First-principles data

Calculations on Pt2NiCo5Fe6 (Amm2) with EAM (force field) yield an average volume per atom of 11 Å3/atom.
With HISS, we obtain for the (100) surface of ZnP2 (Pna2_1) (d_slab = 18.4 Å) a conduction band minimum below the vacuum level of 3.2 eV.